{"compound": "Ca3Fe2Si3O12", "space_group": "#230", "method": "r2SCAN", "C33 [GPa]": 282, "C44 [GPa]": 81.6, "C66 [GPa]": 81.6, "experimental value": "C44 = 85 GPa (andradite, garnet, single crystal, 298 K, 96 mol% andradite)"}